Relaxed structures from a DFT study of these cases, among others:
- the reaction O(surface) + 2 HF(g) → 2 F(surface) + H2O(g) on a rearranged form of amorphous Al2O3 with F, after replacing 0.9 O per nm² by 2 F each
- the reaction O(surface) + F2(g) → 2 F(surface) + 1/2 O2(g) on a rearranged form of amorphous Al2O3 with F, after replacing 0.9 O per nm² by 2 F each
- the removal of one surface atom as AlF3(g) on a rearranged form of amorphous Al2O3 with F, after replacing 0.9 O per nm² by 2 F each
- the reaction O(surface) + 2 HF(g) → 2 F(surface) + H2O(g) on a rearranged form of amorphous Al2O3 with F, after replacing 1.8 O per nm² by 2 F each
- the reaction O(surface) + F2(g) → 2 F(surface) + 1/2 O2(g) on a rearranged form of amorphous Al2O3 with F, after replacing 1.8 O per nm² by 2 F each
- the removal of one surface atom as AlF3(g) on a rearranged form of amorphous Al2O3 with F, after replacing 1.8 O per nm² by 2 F each
- the reaction O(surface) + 2 HF(g) → 2 F(surface) + H2O(g) on a rearranged form of amorphous Al2O3 with F, after replacing 2.7 O per nm² by 2 F each
- the reaction O(surface) + F2(g) → 2 F(surface) + 1/2 O2(g) on a rearranged form of amorphous Al2O3 with F, after replacing 2.7 O per nm² by 2 F each

They can include metastable forms and reference structures, such as a clean host or a free molecule. Learned potentials proposed many of the starting structures, and made any amorphous part.

The surface at one coverage (Al36F10H6O52), relaxed in r2SCAN+rVV10 with the first 52 atoms held:
104
Lattice="10.3634 0 0 -0.0736 10.699 0 0 0 31" pbc="T T F"
H 0.559 4.656 2
H 9.607 0.713 2.199
H 5.632 10.403 2.731
O 0.467 5.129 2.828
O 9.748 10.666 2.761
H 9.216 6.821 3.071
O 5.081 10.394 3.52
H 5.85 3.325 3.611
H 1.074 0.032 3.696
O 8.667 6.339 3.703
O 9.895 2.857 3.856
O 7.309 9.059 3.923
O 7.394 1.112 4.008
O 5.21 2.731 4.013
O 2.407 3.369 4.13
Al 9.449 4.684 4.081
Al 1.776 5.05 4.104
O 2.843 6.349 4.106
Al 8.641 10.293 4.097
O 1.708 0.529 4.281
Al 1.059 2.227 4.485
Al 5.694 1.061 4.626
O 7.882 4.029 4.639
O 9.609 8.793 4.656
Al 8.473 2.212 4.85
Al 5.698 9.097 4.78
Al 8.071 7.672 4.858
O 3.776 9.044 5.201
Al 3.864 3.176 5.336
O 0.419 4.942 5.326
O 9.387 0.712 5.424
Al 3.141 7.388 5.432
O 4.031 1.361 5.509
O 6.329 7.542 5.528
Al 2.936 10.63 5.5
O 5.972 10.427 5.972
Al 6.879 4.149 6.114
O 0.801 2.328 6.245
O 5.134 4.168 6.174
Al 10.305 8.272 6.16
O 1.593 7.613 6.329
O 9.011 7.104 6.36
O 7.605 2.534 6.503
O 2.728 4.054 6.619
Al 0.226 0.58 6.739
O 4.096 6.629 6.674
Al 0.954 4.024 6.781
O 1.936 10.629 6.955
O 7.274 5.504 7.122
Al 5.875 6.843 7.183
O 9.971 9.604 7.252
Al 4.009 4.947 7.604
Al 8.886 5.95 7.688
Al 5.966 10.161 7.721
O 10.099 4.637 7.897
Al 8.17 1.77 8.007
Al 1.92 7.204 8.027
O 9.887 1.324 8.24
O 6.34 8.389 8.226
F 4.38 3.228 8.4
O 7.244 0.432 8.459
O 2.458 5.627 8.552
O 4.448 10.54 8.63
O 5.204 5.764 8.663
O 0.242 7.444 8.675
Al 2.586 10.356 8.691
O 2.701 8.503 8.875
Al 10.016 9.168 8.915
F 8.284 3.157 9.07
O 2.418 1.422 9.357
O 8.646 5.861 9.5
Al 0.637 1.287 9.646
O 0.859 10.233 9.563
Al 9.759 4.354 9.729
Al 3.646 2.573 9.815
F 0.644 3.098 9.802
Al 7.009 8.424 9.944
O 8.796 8.516 9.992
Al 2.325 5.364 10.312
Al 5.082 5.816 10.413
Al 9.947 7.016 10.415
Al 4.799 10.657 10.422
O 0.606 5.517 10.537
O 3.386 4.064 10.636
O 4.907 1.732 10.716
Al 2.786 8.295 10.655
O 6.491 6.922 10.752
O 6.354 9.863 10.785
O 3.487 6.666 10.88
Al 7.666 5.5 11.046
O 3.431 9.813 11.018
F 9.918 1.412 11.088
O 6.15 4.496 11.134
F 1.076 7.974 11.145
O 8.832 4.076 11.29
Al 5.836 2.838 11.801
F 8.885 6.624 11.844
O 7.322 1.815 11.94
Al 8.921 2.528 12.091
Al 7.067 0.045 12.237
F 8.437 10.096 12.694
F 5.654 0.058 13.109
F 5.125 3.095 13.26
F 9.625 2.529 13.567

The surface at one coverage (Al36F12H6O51), relaxed in r2SCAN+rVV10 with the first 52 atoms held:
105
Lattice="10.3634 0 0 -0.0736 10.699 0 0 0 31" pbc="T T F"
H 0.559 4.656 2
H 9.607 0.713 2.199
H 5.632 10.403 2.731
O 0.467 5.129 2.828
O 9.748 10.666 2.761
H 9.216 6.821 3.071
O 5.081 10.394 3.52
H 5.85 3.325 3.611
H 1.074 0.032 3.696
O 8.667 6.339 3.703
O 9.895 2.857 3.856
O 7.309 9.059 3.923
O 7.394 1.112 4.008
O 5.21 2.731 4.013
O 2.407 3.369 4.13
Al 9.449 4.684 4.081
Al 1.776 5.05 4.104
O 2.843 6.349 4.106
Al 8.641 10.293 4.097
O 1.708 0.529 4.281
Al 1.059 2.227 4.485
Al 5.694 1.061 4.626
O 7.882 4.029 4.639
O 9.609 8.793 4.656
Al 8.473 2.212 4.85
Al 5.698 9.097 4.78
Al 8.071 7.672 4.858
O 3.776 9.044 5.201
Al 3.864 3.176 5.336
O 0.419 4.942 5.326
O 9.387 0.712 5.424
Al 3.141 7.388 5.432
O 4.031 1.361 5.509
O 6.329 7.542 5.528
Al 2.936 10.63 5.5
O 5.972 10.427 5.972
Al 6.879 4.149 6.114
O 0.801 2.328 6.245
O 5.134 4.168 6.174
Al 10.305 8.272 6.16
O 1.593 7.613 6.329
O 9.011 7.104 6.36
O 7.605 2.534 6.503
O 2.728 4.054 6.619
Al 0.226 0.58 6.739
O 4.096 6.629 6.674
Al 0.954 4.024 6.781
O 1.936 10.629 6.955
O 7.274 5.504 7.122
Al 5.875 6.843 7.183
O 9.971 9.604 7.252
Al 4.009 4.947 7.604
Al 8.883 5.947 7.683
Al 5.831 10.145 7.699
O 10.075 4.635 7.87
Al 8.173 1.802 7.997
Al 1.978 7.234 8.055
O 6.368 8.426 8.158
O 9.832 1.259 8.269
F 4.39 3.232 8.352
O 4.397 10.64 8.509
O 7.02 0.602 8.582
O 2.472 5.625 8.55
O 5.208 5.789 8.656
O 0.288 7.447 8.686
Al 2.65 10.393 8.675
Al 10.082 9.162 8.919
F 8.225 3.192 9.013
O 2.739 8.529 8.981
O 2.445 1.391 9.403
O 8.653 5.868 9.494
F 0.651 3.107 9.614
O 0.898 10.234 9.583
Al 0.663 1.29 9.691
Al 9.747 4.338 9.725
Al 3.73 2.49 9.764
Al 7.033 8.415 9.871
O 8.809 8.546 9.956
Al 6.286 0.69 10.235
Al 2.32 5.257 10.301
Al 5.086 5.957 10.399
Al 9.957 6.987 10.402
O 0.599 5.471 10.529
O 5.205 2.011 10.622
O 3.324 3.918 10.628
O 6.535 6.96 10.671
O 6.193 9.712 10.707
Al 2.755 8.22 10.759
O 3.447 6.574 10.875
F 7.763 1.288 11.006
Al 7.642 5.513 11.064
F 10.109 1.543 11.163
O 8.752 4.028 11.238
F 1.017 7.934 11.174
O 6.023 4.692 11.269
O 3.527 9.45 11.576
F 8.887 6.612 11.834
Al 5.443 3.18 11.999
Al 8.659 2.467 12.069
Al 5.114 9.582 12.204
F 5.572 0.451 12.7
F 6.986 2.782 12.733
F 5.645 8.329 13.141
F 4.337 3.248 13.201
F 9.37 2.177 13.516

The surface at one coverage (Al36F14H6O50), relaxed in r2SCAN+rVV10 with the first 52 atoms held:
106
Lattice="10.3634 0 0 -0.0736 10.699 0 0 0 31" pbc="T T F"
H 0.559 4.656 2
H 9.607 0.713 2.199
H 5.632 10.403 2.731
O 0.467 5.129 2.828
O 9.748 10.666 2.761
H 9.216 6.821 3.071
O 5.081 10.394 3.52
H 5.85 3.325 3.611
H 1.074 0.032 3.696
O 8.667 6.339 3.703
O 9.895 2.857 3.856
O 7.309 9.059 3.923
O 7.394 1.112 4.008
O 5.21 2.731 4.013
O 2.407 3.369 4.13
Al 9.449 4.684 4.081
Al 1.776 5.05 4.104
O 2.843 6.349 4.106
Al 8.641 10.293 4.097
O 1.708 0.529 4.281
Al 1.059 2.227 4.485
Al 5.694 1.061 4.626
O 7.882 4.029 4.639
O 9.609 8.793 4.656
Al 8.473 2.212 4.85
Al 5.698 9.097 4.78
Al 8.071 7.672 4.858
O 3.776 9.044 5.201
Al 3.864 3.176 5.336
O 0.419 4.942 5.326
O 9.387 0.712 5.424
Al 3.141 7.388 5.432
O 4.031 1.361 5.509
O 6.329 7.542 5.528
Al 2.936 10.63 5.5
O 5.972 10.427 5.972
Al 6.879 4.149 6.114
O 0.801 2.328 6.245
O 5.134 4.168 6.174
Al 10.305 8.272 6.16
O 1.593 7.613 6.329
O 9.011 7.104 6.36
O 7.605 2.534 6.503
O 2.728 4.054 6.619
Al 0.226 0.58 6.739
O 4.096 6.629 6.674
Al 0.954 4.024 6.781
O 1.936 10.629 6.955
O 7.274 5.504 7.122
Al 5.875 6.843 7.183
O 9.971 9.604 7.252
Al 4.009 4.947 7.604
Al 8.882 5.937 7.682
Al 5.857 10.137 7.678
O 10.084 4.639 7.891
Al 8.151 1.809 8.008
Al 2.002 7.263 8.062
O 9.812 1.297 8.229
O 6.355 8.434 8.171
F 4.383 3.268 8.395
O 7.031 0.567 8.549
O 2.463 5.634 8.542
O 5.221 5.797 8.639
O 4.596 0.025 8.681
O 0.321 7.484 8.725
Al 2.666 10.414 8.834
Al 10.07 9.178 8.916
F 8.194 3.213 9.004
O 2.826 8.534 8.954
O 2.369 1.482 9.304
O 8.646 5.896 9.498
Al 0.595 1.315 9.647
O 0.851 10.274 9.555
F 0.604 3.127 9.716
Al 3.619 2.563 9.778
Al 9.724 4.365 9.757
Al 7.033 8.435 9.883
Al 5.957 0.63 10.041
O 8.805 8.566 9.971
Al 2.302 5.336 10.301
Al 5.077 5.971 10.371
Al 9.972 7.027 10.421
O 0.583 5.51 10.558
O 5.02 1.981 10.683
O 3.29 3.99 10.663
O 6.513 6.989 10.694
O 6.122 9.7 10.75
O 3.462 6.63 10.813
Al 2.89 8.345 10.793
F 3.045 10.099 10.767
F 7.482 1.305 10.922
F 9.889 1.475 11.034
Al 7.624 5.526 11.071
O 8.692 4.026 11.242
O 5.992 4.704 11.24
F 1.147 7.999 11.195
F 8.882 6.632 11.834
Al 8.476 2.402 11.965
Al 5.328 3.222 11.976
F 4.041 8.556 12.243
Al 5.553 9.441 12.436
F 6.851 2.775 12.715
F 5.299 0.283 12.936
F 4.268 3.363 13.218
F 6.578 8.474 13.277
F 9.191 2.006 13.393

The surface at one coverage (Al36F16H6O49), relaxed in r2SCAN+rVV10 with the first 52 atoms held:
107
Lattice="10.3634 0 0 -0.0736 10.699 0 0 0 31" pbc="T T F"
H 0.559 4.656 2
H 9.607 0.713 2.199
H 5.632 10.403 2.731
O 0.467 5.129 2.828
O 9.748 10.666 2.761
H 9.216 6.821 3.071
O 5.081 10.394 3.52
H 5.85 3.325 3.611
H 1.074 0.032 3.696
O 8.667 6.339 3.703
O 9.895 2.857 3.856
O 7.309 9.059 3.923
O 7.394 1.112 4.008
O 5.21 2.731 4.013
O 2.407 3.369 4.13
Al 9.449 4.684 4.081
Al 1.776 5.05 4.104
O 2.843 6.349 4.106
Al 8.641 10.293 4.097
O 1.708 0.529 4.281
Al 1.059 2.227 4.485
Al 5.694 1.061 4.626
O 7.882 4.029 4.639
O 9.609 8.793 4.656
Al 8.473 2.212 4.85
Al 5.698 9.097 4.78
Al 8.071 7.672 4.858
O 3.776 9.044 5.201
Al 3.864 3.176 5.336
O 0.419 4.942 5.326
O 9.387 0.712 5.424
Al 3.141 7.388 5.432
O 4.031 1.361 5.509
O 6.329 7.542 5.528
Al 2.936 10.63 5.5
O 5.972 10.427 5.972
Al 6.879 4.149 6.114
O 0.801 2.328 6.245
O 5.134 4.168 6.174
Al 10.305 8.272 6.16
O 1.593 7.613 6.329
O 9.011 7.104 6.36
O 7.605 2.534 6.503
O 2.728 4.054 6.619
Al 0.226 0.58 6.739
O 4.096 6.629 6.674
Al 0.954 4.024 6.781
O 1.936 10.629 6.955
O 7.274 5.504 7.122
Al 5.875 6.843 7.183
O 9.971 9.604 7.252
Al 4.009 4.947 7.604
Al 8.882 5.931 7.678
Al 5.85 10.168 7.675
O 10.057 4.592 7.864
Al 8.161 1.838 8.023
Al 2.002 7.269 8.067
O 6.327 8.452 8.146
O 9.814 1.304 8.24
F 4.382 3.28 8.422
O 7.029 0.596 8.547
O 2.44 5.628 8.541
O 5.224 5.793 8.646
O 4.609 0.053 8.71
O 0.336 7.496 8.737
Al 2.675 10.424 8.839
O 2.839 8.549 8.942
Al 10.09 9.176 8.918
F 8.196 3.203 9.114
O 2.401 1.496 9.342
O 8.67 5.906 9.447
O 0.876 10.284 9.533
Al 0.624 1.324 9.644
F 0.557 3.122 9.725
Al 9.664 4.391 9.723
Al 3.647 2.586 9.832
Al 7.013 8.456 9.818
O 8.771 8.591 9.926
Al 5.965 0.651 10.044
Al 2.246 5.341 10.307
Al 5.04 5.979 10.363
Al 9.835 6.978 10.371
O 0.519 5.499 10.588
O 5.103 2.05 10.715
O 3.263 4.012 10.687
O 3.41 6.637 10.793
O 6.333 7.162 10.761
Al 2.84 8.341 10.783
O 6.14 9.723 10.761
F 3.063 10.088 10.788
F 7.562 1.196 10.919
F 9.99 1.355 11.101
F 1.129 8.023 11.195
F 9.004 3.707 11.328
O 5.846 4.941 11.552
F 8.768 6.789 11.845
Al 8.564 2.134 12.033
Al 5.403 3.301 12.054
Al 7.05 6.26 12.214
F 4.033 8.517 12.261
Al 5.624 9.195 12.38
F 6.989 2.796 12.608
F 6.52 7.88 13.086
F 4.334 3.094 13.275
F 5.652 10.554 13.294
F 9.135 1.633 13.48
F 7.429 5.451 13.602

The surface at one coverage (Al36F16H6O49), relaxed in r2SCAN+rVV10 with the first 52 atoms held:
107
Lattice="10.3634 0 0 -0.0736 10.699 0 0 0 31" pbc="T T F"
H 0.559 4.656 2
H 9.607 0.713 2.199
H 5.632 10.403 2.731
O 0.467 5.129 2.828
O 9.748 10.666 2.761
H 9.216 6.821 3.071
O 5.081 10.394 3.52
H 5.85 3.325 3.611
H 1.074 0.032 3.696
O 8.667 6.339 3.703
O 9.895 2.857 3.856
O 7.309 9.059 3.923
O 7.394 1.112 4.008
O 5.21 2.731 4.013
O 2.407 3.369 4.13
Al 9.449 4.684 4.081
Al 1.776 5.05 4.104
O 2.843 6.349 4.106
Al 8.641 10.293 4.097
O 1.708 0.529 4.281
Al 1.059 2.227 4.485
Al 5.694 1.061 4.626
O 7.882 4.029 4.639
O 9.609 8.793 4.656
Al 8.473 2.212 4.85
Al 5.698 9.097 4.78
Al 8.071 7.672 4.858
O 3.776 9.044 5.201
Al 3.864 3.176 5.336
O 0.419 4.942 5.326
O 9.387 0.712 5.424
Al 3.141 7.388 5.432
O 4.031 1.361 5.509
O 6.329 7.542 5.528
Al 2.936 10.63 5.5
O 5.972 10.427 5.972
Al 6.879 4.149 6.114
O 0.801 2.328 6.245
O 5.134 4.168 6.174
Al 10.305 8.272 6.16
O 1.593 7.613 6.329
O 9.011 7.104 6.36
O 7.605 2.534 6.503
O 2.728 4.054 6.619
Al 0.226 0.58 6.739
O 4.096 6.629 6.674
Al 0.954 4.024 6.781
O 1.936 10.629 6.955
O 7.274 5.504 7.122
Al 5.875 6.843 7.183
O 9.971 9.604 7.252
Al 4.009 4.947 7.604
Al 8.967 5.984 7.722
Al 5.994 10.143 7.69
O 10.068 4.545 7.93
Al 8.223 1.845 8.015
F 4.295 10.492 8.043
Al 1.892 7.249 8.068
O 9.887 1.272 8.235
O 5.953 8.411 8.223
O 7.332 0.377 8.518
O 0.155 7.365 8.521
O 5.261 5.819 8.64
Al 2.535 10.419 8.631
O 2.483 5.693 8.655
F 4.123 3.523 8.784
O 2.733 8.561 8.885
Al 9.996 9.015 8.885
O 2.264 1.442 9.205
O 8.091 3.067 9.257
O 8.558 5.832 9.484
O 0.925 10.024 9.563
F 4.959 1.408 9.684
Al 9.482 4.223 9.71
Al 0.503 1.14 9.791
O 8.502 8.827 9.845
Al 3.497 2.401 10.004
Al 5.53 8.336 9.994
F 0.196 2.849 10.084
Al 5.574 5.486 10.315
Al 7.679 10.627 10.289
Al 2.23 5.478 10.385
F 0.472 5.124 10.544
Al 8.203 7.2 10.468
O 6.058 9.873 10.542
F 3.251 10.299 10.579
F 2.525 3.742 10.691
O 6.47 7.015 10.728
Al 2.342 8.753 10.693
O 9.408 0.4 10.803
Al 7.314 2.985 10.856
O 5.997 4.02 10.99
F 3.942 5.657 10.977
F 4.103 8.126 10.967
O 1.802 7.051 11.114
O 6.977 1.334 11.272
Al 5.307 0.616 11.386
F 8.71 3.917 11.437
F 1.211 1.134 11.636
F 4.001 1.933 11.649
F 9.311 7.193 11.851
O 1.036 9.153 12.04
Al 0.03 10.616 12.161
Al 0.65 7.471 12.372
F 4.904 10.588 12.841
F 9.601 10.576 13.597
F 0.742 6.711 13.811

The surface at one coverage (Al36F20H6O47), relaxed in r2SCAN+rVV10 with the first 52 atoms held:
109
Lattice="10.3634 0 0 -0.0736 10.699 0 0 0 31" pbc="T T F"
H 0.559 4.656 2
H 9.607 0.713 2.199
H 5.632 10.403 2.731
O 0.467 5.129 2.828
O 9.748 10.666 2.761
H 9.216 6.821 3.071
O 5.081 10.394 3.52
H 5.85 3.325 3.611
H 1.074 0.032 3.696
O 8.667 6.339 3.703
O 9.895 2.857 3.856
O 7.309 9.059 3.923
O 7.394 1.112 4.008
O 5.21 2.731 4.013
O 2.407 3.369 4.13
Al 9.449 4.684 4.081
Al 1.776 5.05 4.104
O 2.843 6.349 4.106
Al 8.641 10.293 4.097
O 1.708 0.529 4.281
Al 1.059 2.227 4.485
Al 5.694 1.061 4.626
O 7.882 4.029 4.639
O 9.609 8.793 4.656
Al 8.473 2.212 4.85
Al 5.698 9.097 4.78
Al 8.071 7.672 4.858
O 3.776 9.044 5.201
Al 3.864 3.176 5.336
O 0.419 4.942 5.326
O 9.387 0.712 5.424
Al 3.141 7.388 5.432
O 4.031 1.361 5.509
O 6.329 7.542 5.528
Al 2.936 10.63 5.5
O 5.972 10.427 5.972
Al 6.879 4.149 6.114
O 0.801 2.328 6.245
O 5.134 4.168 6.174
Al 10.305 8.272 6.16
O 1.593 7.613 6.329
O 9.011 7.104 6.36
O 7.605 2.534 6.503
O 2.728 4.054 6.619
Al 0.226 0.58 6.739
O 4.096 6.629 6.674
Al 0.954 4.024 6.781
O 1.936 10.629 6.955
O 7.274 5.504 7.122
Al 5.875 6.843 7.183
O 9.971 9.604 7.252
Al 4.009 4.947 7.604
Al 6.064 10.081 7.646
Al 8.865 5.939 7.666
O 10.299 4.926 7.889
Al 8.093 1.873 8.127
Al 1.935 7.382 8.082
O 6.294 8.361 8.171
O 9.851 1.211 8.293
F 2.969 8.768 8.375
O 4.76 0.134 8.473
O 7.314 0.292 8.576
O 5.295 5.761 8.579
Al 2.923 10.632 8.557
F 6.401 2.457 8.8
O 2.626 5.943 8.761
F 8.622 3.396 8.88
O 0.421 7.796 8.92
Al 9.863 9.409 8.95
O 2.371 1.509 8.977
F 3.908 3.656 8.956
F 0.747 3.255 9.535
O 8.704 5.976 9.48
Al 5.861 0.97 9.708
Al 9.922 4.52 9.72
Al 0.696 1.41 9.759
Al 6.895 8.414 9.888
O 8.629 8.614 9.906
O 0.66 10.275 9.933
Al 3.108 2.503 10.284
Al 5.395 5.668 10.269
F 3.076 10.075 10.406
Al 2.317 5.843 10.497
Al 9.839 7.204 10.453
F 6.034 9.789 10.525
O 0.594 5.772 10.613
O 6.558 6.899 10.707
F 9.549 1.697 10.775
O 4.723 1.95 10.753
F 2.38 7.743 10.919
F 2.668 4.137 10.983
F 7.002 1.474 11.052
O 6.319 4.42 11.099
Al 7.798 5.481 11.071
O 8.981 4.152 11.245
F 3.984 6.055 11.173
Al 1.627 9.387 11.159
O 1.766 1.752 11.302
F 0.225 8.367 11.617
Al 5.984 2.787 11.837
F 8.793 6.685 11.896
Al 9.24 2.697 12.222
F 1.591 10.263 12.653
Al 1.272 1.442 12.944
F 7.647 2.749 12.922
F 9.872 1.091 13.049
F 0.379 3.193 12.973
F 5.069 3.014 13.194
F 2.125 1.576 14.333

The surface at one coverage (Al36F20H6O47), relaxed in r2SCAN+rVV10 with the first 52 atoms held:
109
Lattice="10.3634 0 0 -0.0736 10.699 0 0 0 31" pbc="T T F"
H 0.559 4.656 2
H 9.607 0.713 2.199
H 5.632 10.403 2.731
O 0.467 5.129 2.828
O 9.748 10.666 2.761
H 9.216 6.821 3.071
O 5.081 10.394 3.52
H 5.85 3.325 3.611
H 1.074 0.032 3.696
O 8.667 6.339 3.703
O 9.895 2.857 3.856
O 7.309 9.059 3.923
O 7.394 1.112 4.008
O 5.21 2.731 4.013
O 2.407 3.369 4.13
Al 9.449 4.684 4.081
Al 1.776 5.05 4.104
O 2.843 6.349 4.106
Al 8.641 10.293 4.097
O 1.708 0.529 4.281
Al 1.059 2.227 4.485
Al 5.694 1.061 4.626
O 7.882 4.029 4.639
O 9.609 8.793 4.656
Al 8.473 2.212 4.85
Al 5.698 9.097 4.78
Al 8.071 7.672 4.858
O 3.776 9.044 5.201
Al 3.864 3.176 5.336
O 0.419 4.942 5.326
O 9.387 0.712 5.424
Al 3.141 7.388 5.432
O 4.031 1.361 5.509
O 6.329 7.542 5.528
Al 2.936 10.63 5.5
O 5.972 10.427 5.972
Al 6.879 4.149 6.114
O 0.801 2.328 6.245
O 5.134 4.168 6.174
Al 10.305 8.272 6.16
O 1.593 7.613 6.329
O 9.011 7.104 6.36
O 7.605 2.534 6.503
O 2.728 4.054 6.619
Al 0.226 0.58 6.739
O 4.096 6.629 6.674
Al 0.954 4.024 6.781
O 1.936 10.629 6.955
O 7.274 5.504 7.122
Al 5.875 6.843 7.183
O 9.971 9.604 7.252
Al 4.009 4.947 7.604
Al 5.949 9.982 7.643
Al 8.944 5.984 7.707
O 10.027 4.492 7.92
Al 8.143 1.811 8.02
Al 1.933 7.206 8.046
O 6.204 8.355 8.071
F 4.288 10.492 8.07
O 9.823 1.276 8.23
O 7.241 0.331 8.479
O 0.19 7.278 8.471
Al 2.501 10.366 8.647
O 2.465 5.651 8.671
O 5.224 5.863 8.692
F 4.1 3.508 8.808
Al 10.121 8.922 8.843
O 2.727 8.537 8.901
O 2.215 1.379 9.261
O 7.933 3.041 9.294
O 8.54 5.789 9.466
O 0.852 10.043 9.603
Al 9.438 4.203 9.665
Al 0.412 1.085 9.798
F 5.016 1.515 9.752
O 8.644 8.734 9.797
Al 3.4 2.411 9.976
Al 7.76 10.262 9.965
F 0.063 2.796 10.133
Al 2.123 5.46 10.396
Al 5.284 6.322 10.37
F 0.405 5.075 10.544
Al 8.335 7.135 10.516
F 3.567 10.238 10.475
O 9.065 0.552 10.74
F 2.39 3.675 10.674
Al 2.921 8.472 10.703
Al 7.147 3.247 10.826
F 5.996 4.489 10.922
O 6.307 10.041 10.868
F 3.818 5.48 11.018
O 1.774 7.094 11.047
O 6.729 7.118 11.104
O 4.479 7.84 11.12
Al 5.08 0.53 11.301
F 8.561 3.98 11.471
F 0.929 1.023 11.687
F 3.826 1.817 11.653
F 6.461 1.91 11.684
F 9.566 7.122 11.759
Al 5.885 8.607 11.893
F 2.073 9.14 12.151
Al 9.825 0.355 12.303
Al 0.778 7.857 12.349
F 10.062 9.362 12.572
F 4.764 10.183 12.665
F 6.761 8.587 13.3
F 9.164 1.079 13.605
F 0.962 7.179 13.827
